DFT-r2SCAN gives monoclinic TiCoLi2O4 (C2) a magnetic moment of 0.00 μB/atom.

r²SCANh predicts that CsF (P63/mmc) has a magnetic moment of 0.00 μB/atom.

r²SCAN+rVV10 predicts that trigonal ScTeI (P3m1) has a magnetic moment of 0.00 μB/atom.

DFT-r2SCAN predicts that rhombohedral Al3YC3 (R3m) has a magnetic moment of 0.00 μB/atom.

r²SCAN+U predicts that ScUO3 (Pnma) has a magnetic moment of 0.00 μB/atom.

DFT-r2SCAN predicts that Cs3AuCl2 (P4/mmm) has a magnetic moment of 0.00 μB/atom.

DFT-r2SCAN gives tetragonal Nb4C2N (I4/mmm) a magnetic moment of 0.00 μB/atom.

DFT-r2SCAN gives monoclinic InNi2Sc4Si4 (C2/m) a magnetic moment of 0.00 μB/atom.

r²SCAN+rVV10 predicts that tetragonal Bi2SrO4 (I4/mmm) has a magnetic moment of 0.00 μB/atom.

r²SCAN+rVV10 predicts that tetragonal rubidium oxide (I4/m) has a magnetic moment of 0.00 μB/atom.

DFT-PBE gives rhombohedral TaB3 (R-3m) a magnetic moment of 0.00 μB/atom.

DFT-r2SCAN gives LiZrRhPb (P4mm) a magnetic moment of 0.00 μB/atom.

r²SCAN+U gives tetragonal TiRb3F6 (I4/mmm) (remark: the magnetic order is undecided) a magnetic moment of 0.10 μB/atom.

r²SCAN+U gives monoclinic FeCuRbF7 (Cm) a magnetic moment of 0.00 μB/atom.

DFT-PBE predicts that tetragonal Bi2LuO4Cl (P4/mmm) has a magnetic moment of 0.00 μB/atom.

r²SCAN+U gives monoclinic bismuth nickel manganese oxide (C2/c) a magnetic moment of 0.50 μB/atom. When Bi2NiMnO6 (C2) is measured, the saturation moment per atom is 0.4 μB (bulk).

r²SCAN+rVV10 predicts that Gd2Mn2I (P-6m2) has a magnetic moment of 2.99 μB/atom.

DFT-r2SCAN gives hexagonal PbPt6KB2 (P6/mmm) a magnetic moment of 0.00 μB/atom.

DFT-r2SCAN gives trigonal Bi2Ir (P-31m) a magnetic moment of 0.00 μB/atom.

r²SCAN+rVV10 gives orthorhombic LuSbSe3 (Pnma) a magnetic moment of 0.00 μB/atom.

DFT-r2SCAN predicts that Mo2PdB3 (Cmcm) has a magnetic moment of 0.00 μB/atom.

r²SCAN+rVV10 predicts that tetragonal MgLa2Si2 (P4/mbm) has a magnetic moment of 0.00 μB/atom.

r²SCAN+U gives HgVO3 (R-3) a magnetic moment of 0.00 μB/atom.

DFT-r2SCAN gives cubic Laves phase Al2Eu a magnetic moment of 0.00 μB/atom.

DFT-PBE predicts that full-Heusler BiPd2Gd has a magnetic moment of 0.00 μB/atom.

DFT-r2SCAN gives hexagonal SrSb (P-6m2) a magnetic moment of 0.00 μB/atom.

DFT-r2SCAN predicts that Cr2VS4 (Cm) has a magnetic moment of 0.00 μB/atom.

DFT-r2SCAN gives tetragonal Re2EuSi2 (I4/mmm) a magnetic moment of 1.33 μB/atom.

r²SCAN+U gives tetragonal FeCoBi2O6 (I4mm) a magnetic moment of 0.00 μB/atom.

DFT-PBEsol gives cubic TcTlO3 (Fd-3m) a magnetic moment of 0.00 μB/atom.

DFT-r2SCAN gives hexagonal Pt3Ni2Sr (P6/mmm) a magnetic moment of 0.00 μB/atom.

DFT-r2SCAN predicts that Cs2CeI4Cl2 (I4/mmm) has a magnetic moment of 0.00 μB/atom.